Relaxed structures from a DFT study of these cases:
- an O vacancy with added N near the interface of amorphous SiO2 on β-Ga2O3(-201)
- an O vacancy near the interface of amorphous SiO2 on β-Ga2O3(-201)

They can include metastable forms and reference structures, such as a clean host or a free molecule. Learned potentials proposed many of the starting structures, and made any amorphous part.

A periodic cell (Ga60NO155Si33, charge +3, net moment 2 μB), relaxed in r2SCAN:
249
Lattice="10.5862 0 0 0.3246 10.5813 0 0 0 27.0751" pbc="T T T"
Ga 8.008 0.61 0.348
Ga 4.112 6.838 0.283
Ga 10.283 2.909 0.607
Ga 1.771 4.786 0.67
O 9.79 1.131 0.841
O 3.52 5.189 0.886
O 5.831 7.189 0.902
O 8.07 9.418 0.908
O 8.978 6.541 1.047
O 1.432 3.061 1.141
O 2.075 0.35 1.214
Ga 6.392 8.857 1.273
O 10.776 8.891 1.27
O 6.975 1.649 1.426
O 3.065 8.014 1.388
O 4.131 2.406 1.48
O 6.31 4.503 1.472
O 5.158 10.131 1.515
O 9.11 3.858 1.606
O 0.87 5.978 1.727
Ga 4.57 4.115 2.212
Ga 0.17 0.107 2.253
Ga 5.337 1.234 2.312
Ga 7.462 3.257 2.285
Ga 6.6 6.136 2.327
Ga 9.05 8.486 2.272
Ga 2.489 2.119 2.395
Ga 1.498 7.577 2.402
Ga 3.54 9.632 2.379
Ga 9.715 5.482 2.514
O 7.21 8.027 2.983
O 0.807 1.54 3.328
O 1.73 9.341 3.327
O 9.549 10.08 3.275
O 3.003 3.692 3.433
O 5.111 5.706 3.425
O 10.059 7.316 3.425
O 3.502 0.764 3.454
O 5.799 2.894 3.456
O 7.98 5.356 3.452
O 6.353 0.15 3.674
O 8.519 2.33 3.7
O 4.524 8.599 3.719
O 10.71 4.441 3.786
O 2.318 6.604 3.831
Ga 8.042 0.633 4.135
Ga 10.239 2.72 4.147
Ga 1.859 4.866 4.19
Ga 4.059 6.912 4.248
Ga 6.206 9.074 4.237
Ga 5.625 3.101 5.242
Ga 1.593 9.442 5.194
Ga 3.459 0.955 5.273
Ga 7.805 5.257 5.27
Ga 9.991 7.341 5.271
O 5.108 1.454 5.938
O 7.287 3.611 5.91
O 1.054 7.829 5.926
O 3.232 9.892 5.916
O 0.103 0.046 6.021
O 7.909 0.736 6.047
O 9.466 5.705 5.952
O 2.315 2.145 6.114
O 10.121 2.849 6.057
O 4.489 4.275 6.097
O 1.717 4.963 6.089
O 6.636 6.441 6.072
O 3.897 7.073 6.13
O 8.799 8.521 6.051
O 6.066 9.195 6.097
Ga 0.721 1.588 7.019
Ga 8.338 2.49 7.012
Ga 9.449 10.064 7.01
Ga 6.158 0.382 7.101
Ga 2.931 3.707 7.063
Ga 10.549 4.582 7.057
Ga 5.105 5.809 7.078
Ga 2.127 6.701 7.075
Ga 7.262 7.951 7.096
Ga 4.293 8.822 7.095
O 9.525 1.242 8.029
O 1.15 3.372 8.114
O 3.329 5.438 8.101
O 5.511 7.608 8.131
O 7.683 9.716 8.1
O 6.848 1.9 8.22
O 9.002 3.948 8.221
O 0.584 6.1 8.162
O 2.768 8.222 8.198
O 4.913 10.364 8.18
O 1.666 0.557 8.38
O 3.936 2.675 8.429
O 6.106 4.783 8.391
O 8.262 6.887 8.397
O 10.447 9.022 8.367
Ga 3.38 0.992 8.844
Ga 9.988 7.308 8.834
Ga 7.819 5.176 8.898
Ga 1.574 9.426 8.856
Ga 5.645 3.091 8.96
Ga 9.262 1.499 9.803
Ga 0.944 3.6 9.927
Ga 3.204 5.51 9.915
Ga 5.368 7.761 9.948
Ga 7.566 9.909 9.929
O 0.326 1.966 10.494
O 4.797 6.126 10.548
O 9.245 10.397 10.491
O 2.645 3.902 10.615
O 7.021 8.269 10.561
O 2.026 6.74 10.666
O 9.866 7.437 10.731
O 6.112 0.521 10.759
O 3.099 1.006 10.767
O 5.574 3.333 10.849
O 7.655 5.297 10.807
O 1.535 9.504 10.83
O 10.364 4.702 10.883
O 4.291 8.98 10.898
O 8.309 2.424 11.198
Ga 4.535 0.068 11.609
Ga 1.396 0.958 11.622
Ga 2.748 8.165 11.592
Ga 10.315 9.242 11.635
Ga 0.527 6.218 11.705
Ga 8.058 7.167 11.657
Ga 5.773 5.028 11.784
Ga 8.805 4.238 11.938
Ga 6.488 2.01 12.031
Ga 3.585 2.99 12.065
O 10.542 0.277 12.625
O 6.412 6.575 12.645
O 8.801 8.761 12.632
Ga 9.201 1.498 12.748
O 4.746 1.632 12.7
O 0.786 7.856 12.83
O 1.97 2.33 12.864
O 4.23 4.578 12.886
O 1.493 5.19 12.992
O 8.967 5.992 12.961
O 3.623 7.435 13.063
O 7.607 0.789 13.248
O 6.929 3.671 13.185
O 9.727 3.176 13.254
N 5.387 9.616 13.47
Ga 0.876 3.582 13.709
Ga 3.102 5.804 13.748
Ga 5.449 7.618 13.783
Ga 8.054 9.659 14.034
O 5.948 10.181 14.416
Si 8.39 6.55 14.452
Si 0.555 7.844 14.463
O 7.404 7.905 14.552
Si 6.908 3.823 14.856
O 0.767 9.379 14.885
O 7.706 5.241 15.145
O 1.669 6.839 15.076
O 9.768 7.197 15.052
O 0.676 4.2 15.41
O 4.801 7.127 15.379
O 7.577 2.476 15.499
O 5.414 3.889 15.514
O 8.938 0.098 15.571
O 3.09 5.108 15.683
Si 1.454 5.465 15.994
Si 10.892 10.356 16.092
O 0.863 1.133 16.22
O 3.071 2.701 16.305
Si 7.92 1.188 16.414
Si 4.074 3.966 16.418
Si 4.76 7.91 16.779
O 3.762 9.212 16.806
O 6.661 0.334 16.942
O 6.267 8.425 17.142
Si 1.936 1.945 17.208
O 0.867 5.927 17.379
O 0.384 9.445 17.393
O 8.868 1.591 17.633
O 4.145 6.966 17.942
O 2.821 0.925 18.047
O 4.34 4.396 17.952
Si 6.588 9.734 18.046
O 8.101 4.017 18.131
Si 3.637 10.003 18.243
O 1.203 2.93 18.258
O 9.015 6.355 18.621
O 6.374 5.938 18.683
Si 8.428 2.601 18.834
Si 4.774 5.751 18.802
Si 10.628 6.212 18.762
O 5.172 10.047 18.81
Si 0.841 9.138 18.94
Si 7.817 5.341 19.041
O 7.836 9.474 19.039
O 2.432 9.357 19.119
O 0.591 7.601 19.316
O 7.048 2.079 19.497
Si 0.559 3.375 19.706
O 0.394 4.981 19.716
O 9.688 2.676 19.826
O 10.396 10.066 19.773
O 4.248 5.819 20.316
Si 8.875 9.732 20.284
O 7.816 4.891 20.585
Si 6.859 1.506 21.024
O 1.405 3.01 20.998
O 7.991 0.377 21.141
O 5.384 0.876 21.184
O 9.035 8.49 21.302
O 3.234 10.268 21.691
Si 4.334 5.549 21.943
O 7.258 2.69 22.034
Si 7.237 4.307 21.997
Si 4.074 0.781 22.134
O 3.489 2.265 22.222
O 5.679 4.683 22.156
Si 2.282 3.307 22.33
O 2.963 4.771 22.332
O 0.833 8.767 22.504
Si 9.778 8.612 22.755
Si 2.111 9.75 22.808
O 4.471 6.845 22.909
O 8.223 4.887 23.126
O 1.14 0.549 23.317
O 9.23 9.959 23.49
O 4.57 0.422 23.626
O 9.291 7.299 23.567
O 1.373 3.081 23.676
O 3.029 9.159 23.998
Si 8.229 6.178 24.105
O 6.695 6.603 24.236
Si 0.853 1.71 24.376
Si 5.181 7.135 24.375
Si 4.372 9.859 24.622
O 9.859 1.59 24.717
O 5.472 8.708 24.706
Si 8.947 0.221 24.866
O 7.629 0.694 25.648
O 8.69 5.759 25.587
O 4.247 6.597 25.572
O 1.593 1.446 25.818
O 9.905 9.71 25.914
O 4.046 10.506 26.079
O 10.8 7.23 26.299
O 1.792 9.376 26.333
Si 2.23 0.189 26.639
O 10.712 4.644 26.711
Si 9.762 6.039 26.731
Si 0.356 8.783 26.678

A periodic cell (Ga60NO155Si33, charge +2, net moment 1 μB), relaxed in r2SCAN:
249
Lattice="10.5862 0 0 0.3246 10.5813 0 0 0 27.0751" pbc="T T T"
Ga 7.999 0.601 0.347
Ga 4.104 6.828 0.293
Ga 10.274 2.9 0.61
Ga 1.766 4.774 0.676
O 9.782 1.122 0.835
O 3.514 5.176 0.887
O 5.824 7.18 0.903
O 8.06 9.407 0.897
O 8.982 6.549 1.048
O 1.422 3.051 1.148
O 2.068 0.346 1.218
Ga 6.384 8.848 1.28
O 10.771 8.893 1.261
O 6.959 1.643 1.411
O 3.049 8.006 1.382
O 4.12 2.393 1.478
O 6.301 4.492 1.466
O 5.145 10.12 1.508
O 9.092 3.86 1.583
O 0.856 5.975 1.711
Ga 4.564 4.099 2.216
Ga 0.159 0.095 2.257
Ga 5.327 1.222 2.313
Ga 7.454 3.247 2.281
Ga 6.59 6.123 2.326
Ga 9.044 8.469 2.259
Ga 2.48 2.105 2.401
Ga 1.486 7.564 2.41
Ga 3.53 9.62 2.386
Ga 9.707 5.471 2.516
O 7.205 8.015 2.975
O 0.798 1.525 3.329
O 1.72 9.327 3.326
O 9.537 10.065 3.264
O 5.792 2.883 3.449
O 2.997 3.676 3.432
O 7.973 5.343 3.443
O 5.101 5.69 3.417
O 10.057 7.305 3.416
O 3.494 0.75 3.454
O 6.352 0.132 3.653
O 8.521 2.308 3.674
O 4.524 8.575 3.701
O 10.709 4.415 3.765
O 2.315 6.576 3.814
Ga 8.037 0.619 4.138
Ga 10.232 2.702 4.163
Ga 1.851 4.843 4.202
Ga 4.05 6.895 4.249
Ga 6.199 9.061 4.235
Ga 5.612 3.093 5.241
Ga 1.571 9.435 5.201
Ga 3.437 0.946 5.279
Ga 7.791 5.248 5.267
Ga 9.973 7.333 5.267
O 5.096 1.439 5.911
O 7.284 3.593 5.882
O 9.46 5.688 5.925
O 1.043 7.809 5.902
O 3.221 9.871 5.894
O 0.085 0.043 6.02
O 7.902 0.728 6.036
O 6.615 6.437 6.041
O 8.78 8.518 6.028
O 2.292 2.136 6.111
O 10.108 2.833 6.06
O 4.47 4.261 6.092
O 1.701 4.942 6.087
O 3.875 7.053 6.12
O 6.046 9.185 6.083
Ga 0.706 1.576 7.047
Ga 8.322 2.483 7.022
Ga 9.431 10.057 7.015
Ga 6.136 0.377 7.092
Ga 2.917 3.687 7.079
Ga 10.53 4.568 7.061
Ga 5.088 5.802 7.075
Ga 2.108 6.684 7.072
Ga 7.241 7.942 7.084
Ga 4.27 8.81 7.095
O 9.503 1.237 8.05
O 1.128 3.356 8.123
O 3.304 5.415 8.1
O 0.565 6.088 8.142
O 5.486 7.587 8.106
O 7.665 9.705 8.071
O 6.82 1.9 8.177
O 8.981 3.954 8.198
O 2.738 8.204 8.174
O 4.893 10.354 8.155
O 10.442 9.005 8.34
O 1.671 0.528 8.371
O 3.924 2.647 8.432
O 6.104 4.77 8.351
O 8.253 6.874 8.36
Ga 9.974 7.297 8.822
Ga 3.374 0.965 8.888
Ga 7.801 5.174 8.898
Ga 1.562 9.407 8.876
Ga 5.634 3.087 8.954
Ga 9.251 1.457 9.848
Ga 0.914 3.566 9.948
Ga 3.163 5.481 9.922
Ga 5.306 7.742 9.932
Ga 7.519 9.893 9.902
O 0.334 1.913 10.476
O 4.772 6.087 10.511
O 6.974 8.243 10.504
O 9.21 10.343 10.461
O 2.624 3.862 10.615
O 6.081 0.555 10.672
O 1.987 6.7 10.684
O 9.855 7.393 10.699
O 3.073 0.961 10.795
O 5.624 3.366 10.815
O 7.654 5.299 10.792
O 4.193 8.959 10.784
O 1.493 9.475 10.828
O 10.329 4.651 10.905
O 8.311 2.388 11.231
Ga 4.548 0.047 11.621
Ga 1.364 0.913 11.644
Ga 8.002 7.111 11.604
Ga 2.735 8.13 11.599
Ga 10.278 9.202 11.62
Ga 0.47 6.191 11.723
Ga 5.724 5.029 11.796
Ga 6.467 2.027 11.988
Ga 8.757 4.201 11.975
Ga 3.523 2.975 12.102
O 8.729 8.689 12.526
O 10.486 0.236 12.616
O 6.345 6.575 12.635
O 4.74 1.7 12.664
O 0.747 7.858 12.828
Ga 9.162 1.443 12.899
O 1.92 2.295 12.886
O 4.186 4.56 12.883
O 8.958 5.992 12.949
O 1.444 5.148 12.996
O 3.606 7.374 13.061
N 5.68 9.696 13.104
O 6.956 3.715 13.169
O 7.514 0.81 13.273
O 9.694 3.141 13.301
Ga 7.54 9.569 13.55
Ga 0.838 3.55 13.743
Ga 3.047 5.774 13.738
Ga 5.408 7.558 13.909
O 4.885 9.426 14.149
Si 8.382 6.599 14.43
Si 0.549 7.886 14.47
O 7.33 7.888 14.522
Si 6.952 3.865 14.848
O 0.886 9.39 14.905
O 9.738 7.278 15.034
O 7.747 5.277 15.146
O 1.623 6.813 15.057
O 0.663 4.173 15.442
O 7.627 2.534 15.495
O 5.455 3.955 15.49
O 4.789 6.985 15.503
O 9.215 0.357 15.556
O 3.064 5.101 15.681
Si 1.434 5.455 15.994
Si 0.449 10.431 16.08
O 1.086 1.149 16.25
Si 8.064 1.23 16.365
O 3.2 2.738 16.371
Si 4.138 4.046 16.42
O 6.823 0.283 16.819
Si 4.792 7.918 16.809
O 3.826 9.246 16.825
O 6.322 8.409 17.111
Si 2.08 1.975 17.269
O 0.849 5.935 17.375
O 0.48 9.521 17.398
O 8.875 1.676 17.672
O 4.424 4.504 17.943
Si 6.706 9.735 17.956
O 2.976 0.99 18.143
O 4.181 7.072 18.058
O 8.102 4.109 18.165
O 1.287 2.945 18.299
Si 3.754 10.044 18.258
O 9.073 6.411 18.729
Si 8.434 2.683 18.848
O 6.419 6.046 18.787
Si 10.689 6.255 18.791
O 5.316 10.084 18.765
Si 4.82 5.825 18.851
Si 0.941 9.189 18.928
O 7.951 9.482 18.965
Si 7.852 5.411 19.108
O 2.53 9.414 19.133
O 0.694 7.645 19.296
O 7.053 2.163 19.52
Si 0.606 3.413 19.718
O 0.492 5.026 19.739
O 9.709 2.768 19.831
O 10.485 10.091 19.79
Si 8.944 9.756 20.237
O 4.269 5.809 20.36
O 7.839 4.912 20.641
Si 6.882 1.524 21.016
O 1.42 3.022 21.03
O 8.017 0.393 21.082
O 5.404 0.899 21.195
O 9.073 8.517 21.273
O 3.254 10.284 21.709
Si 7.256 4.3 22.035
Si 4.356 5.545 21.979
Si 4.101 0.792 22.15
O 7.285 2.681 22.063
O 5.696 4.674 22.208
O 3.502 2.268 22.271
Si 2.295 3.314 22.359
O 2.983 4.774 22.379
O 0.849 8.779 22.517
Si 9.789 8.628 22.735
Si 2.128 9.762 22.817
O 4.49 6.852 22.932
O 8.237 4.876 23.172
O 1.156 0.557 23.336
O 9.296 7.312 23.543
O 9.229 9.971 23.473
O 4.61 0.408 23.632
O 1.375 3.091 23.7
O 3.046 9.165 24.005
Si 8.245 6.194 24.111
O 6.713 6.625 24.245
Si 0.852 1.718 24.389
Si 5.194 7.137 24.399
Si 4.384 9.867 24.636
O 9.856 1.589 24.718
O 5.472 8.707 24.759
Si 8.948 0.217 24.859
O 7.629 0.684 25.643
O 8.705 5.79 25.595
O 4.258 6.577 25.583
O 1.581 1.459 25.837
O 9.908 9.696 25.894
O 4.042 10.537 26.078
O 0.237 7.228 26.301
O 1.796 9.387 26.327
Si 2.227 0.199 26.646
O 10.715 4.639 26.706
Si 9.78 6.044 26.741
Si 0.364 8.784 26.673

A periodic cell (Ga60NO155Si33, charge +1, net moment 2 μB), relaxed in r2SCAN:
249
Lattice="10.5862 0 0 0.3246 10.5813 0 0 0 27.0751" pbc="T T T"
Ga 4.103 6.845 0.302
Ga 7.999 0.606 0.369
Ga 10.272 2.9 0.636
Ga 1.766 4.775 0.686
O 9.788 1.119 0.839
O 3.518 5.178 0.858
O 5.828 7.186 0.901
O 8.057 9.408 0.898
O 1.432 3.043 1.13
O 8.972 6.544 1.054
O 2.071 0.339 1.222
Ga 6.383 8.851 1.309
O 10.766 8.892 1.266
O 6.955 1.651 1.42
O 3.043 8.011 1.386
O 4.124 2.395 1.48
O 6.305 4.491 1.463
O 5.144 10.125 1.52
O 9.087 3.866 1.589
O 0.846 5.983 1.7
Ga 4.566 4.104 2.216
Ga 0.162 0.091 2.273
Ga 5.325 1.226 2.334
Ga 7.452 3.252 2.305
Ga 6.595 6.121 2.328
Ga 9.043 8.469 2.269
Ga 2.483 2.109 2.407
Ga 1.487 7.558 2.426
Ga 3.531 9.621 2.407
Ga 9.706 5.471 2.536
O 7.208 8.01 2.976
O 0.797 1.533 3.322
O 1.716 9.325 3.328
O 9.535 10.065 3.265
O 2.994 3.687 3.417
O 5.094 5.691 3.399
O 10.052 7.298 3.419
O 3.495 0.755 3.456
O 5.792 2.888 3.458
O 7.967 5.329 3.454
O 6.365 0.118 3.647
O 8.533 2.3 3.673
O 4.537 8.558 3.685
O 0.136 4.403 3.76
O 2.323 6.556 3.806
Ga 8.04 0.618 4.156
Ga 10.237 2.697 4.194
Ga 1.857 4.833 4.237
Ga 6.202 9.055 4.249
Ga 4.054 6.887 4.262
Ga 1.558 9.431 5.214
Ga 3.422 0.952 5.293
Ga 5.601 3.098 5.258
Ga 7.787 5.235 5.289
Ga 9.955 7.328 5.279
O 5.097 1.43 5.884
O 7.283 3.574 5.885
O 9.464 5.672 5.921
O 1.036 7.791 5.876
O 3.222 9.861 5.859
O 0.068 0.048 6.004
O 7.898 0.726 6.045
O 6.599 6.426 6.036
O 8.742 8.515 5.998
O 2.27 2.159 6.076
O 10.101 2.829 6.077
O 4.451 4.272 6.087
O 1.699 4.937 6.112
O 3.867 7.047 6.115
O 6.028 9.175 6.081
Ga 9.407 10.051 7.009
Ga 6.11 0.373 7.099
Ga 0.712 1.572 7.059
Ga 8.313 2.473 7.062
Ga 2.908 3.685 7.107
Ga 10.52 4.561 7.106
Ga 5.066 5.806 7.094
Ga 2.1 6.683 7.089
Ga 7.215 7.936 7.09
Ga 4.248 8.816 7.109
O 9.512 1.228 8.072
O 1.121 3.33 8.149
O 3.309 5.439 8.142
O 0.552 6.096 8.14
O 5.47 7.568 8.107
O 2.703 8.217 8.118
O 7.63 9.691 8.072
O 4.877 10.365 8.122
O 6.795 1.882 8.175
O 8.96 3.959 8.19
O 1.7 0.515 8.325
O 6.092 4.749 8.345
O 8.237 6.854 8.342
O 10.404 8.985 8.268
O 3.924 2.635 8.379
Ga 9.951 7.298 8.811
Ga 1.522 9.41 8.835
Ga 3.387 0.961 8.944
Ga 5.61 3.072 8.946
Ga 7.777 5.165 8.9
Ga 9.361 1.368 9.895
Ga 5.3 7.714 9.949
Ga 7.429 9.883 9.908
Ga 0.984 3.448 10.008
Ga 3.187 5.553 9.989
O 6.994 8.179 10.495
O 9.136 10.297 10.456
O 0.41 1.813 10.595
O 2.651 3.913 10.624
O 4.875 6.024 10.56
O 2.055 6.798 10.737
O 9.831 7.343 10.686
O 4.192 8.94 10.681
O 1.32 9.445 10.679
O 5.976 0.418 10.79
O 3.144 1.169 10.768
O 5.615 3.271 10.809
O 7.639 5.253 10.805
O 10.378 4.622 10.868
O 8.327 2.351 11.209
Ga 8.056 7.079 11.578
Ga 10.247 9.203 11.604
Ga 0.542 6.195 11.659
Ga 2.687 8.399 11.719
Ga 5.778 4.904 11.843
Ga 1.487 0.732 11.892
Ga 6.413 1.895 11.944
Ga 8.824 4.152 11.905
Ga 4.625 10.524 11.887
Ga 3.537 2.848 12.017
O 8.713 8.646 12.552
O 10.396 0.187 12.652
O 6.366 6.603 12.68
O 2.924 10.028 12.676
Ga 9.157 1.456 12.848
O 4.755 1.632 12.772
O 0.69 7.85 12.82
O 1.934 2.325 12.929
O 4.21 4.46 12.855
O 8.974 5.904 12.912
O 1.415 5.152 12.995
O 3.579 7.286 13.004
O 6.92 3.706 13.155
N 5.664 9.426 13.161
O 7.503 0.832 13.266
O 9.682 3.141 13.311
Ga 7.484 9.628 13.376
Ga 3.066 5.681 13.632
Ga 0.839 3.544 13.739
Ga 5.223 7.711 13.763
Si 8.459 6.407 14.414
O 7.314 7.594 14.434
Si 0.531 7.869 14.453
Si 6.951 3.793 14.826
O 0.842 9.36 14.935
O 9.732 7.209 15.036
O 1.623 6.833 15.055
O 7.873 5.103 15.173
O 0.698 4.187 15.445
O 4.753 7.211 15.422
O 7.589 2.454 15.476
O 5.474 3.961 15.506
O 9.208 0.324 15.618
O 3.11 5.132 15.649
Si 1.473 5.479 15.97
Si 0.45 10.407 16.1
O 1.101 1.118 16.298
Si 8.063 1.21 16.389
O 3.19 2.765 16.407
Si 4.145 4.062 16.41
Si 4.799 8.009 16.789
O 3.86 9.354 16.842
O 6.809 0.31 16.89
O 6.343 8.451 17.112
Si 2.078 1.982 17.296
O 0.92 5.93 17.385
O 0.485 9.503 17.427
O 8.869 1.702 17.686
O 4.438 4.547 17.93
O 4.199 7.116 18.01
Si 6.715 9.752 18.004
O 2.997 1.041 18.21
O 8.064 4.122 18.165
O 1.258 2.938 18.32
Si 3.77 10.093 18.301
O 9.101 6.412 18.689
Si 4.833 5.876 18.818
O 6.434 6.101 18.779
Si 10.72 6.256 18.772
O 5.326 10.081 18.828
Si 8.408 2.704 18.852
Si 0.959 9.184 18.945
O 7.963 9.485 19.006
Si 7.861 5.442 19.089
O 2.546 9.426 19.149
O 0.714 7.64 19.317
O 7.035 2.173 19.535
Si 0.58 3.422 19.729
O 0.489 5.035 19.746
O 9.674 2.8 19.846
O 10.512 10.089 19.819
O 4.277 5.865 20.331
Si 8.969 9.773 20.261
O 7.853 4.957 20.628
Si 6.906 1.54 21.037
O 8.063 0.431 21.093
O 1.374 3.033 21.054
O 5.451 0.875 21.255
O 9.077 8.536 21.301
O 3.283 10.282 21.716
Si 4.362 5.573 21.946
Si 7.268 4.336 22.017
O 7.301 2.717 22.064
Si 4.108 0.811 22.157
O 3.518 2.295 22.178
O 5.704 4.702 22.172
Si 2.306 3.329 22.34
O 2.992 4.791 22.339
O 0.86 8.787 22.53
Si 9.8 8.649 22.76
Si 2.14 9.773 22.818
O 4.492 6.866 22.916
O 8.245 4.91 23.158
O 1.167 0.579 23.305
O 9.252 10.002 23.486
O 9.297 7.339 23.571
O 4.542 0.498 23.681
O 1.437 3.095 23.714
O 3.046 9.182 24.015
Si 8.248 6.21 24.123
O 6.71 6.627 24.249
Si 0.898 1.72 24.392
Si 5.2 7.17 24.378
Si 4.387 9.885 24.639
O 9.904 1.601 24.739
O 5.508 8.751 24.657
Si 8.976 0.24 24.88
O 8.704 5.788 25.601
O 4.26 6.662 25.578
O 7.659 0.718 25.656
O 1.648 1.432 25.818
O 9.915 9.697 25.9
O 4.068 10.474 26.116
O 0.225 7.227 26.303
O 1.794 9.375 26.33
Si 2.247 0.172 26.662
O 10.71 4.636 26.71
Si 0.362 8.78 26.685
Si 9.777 6.039 26.756
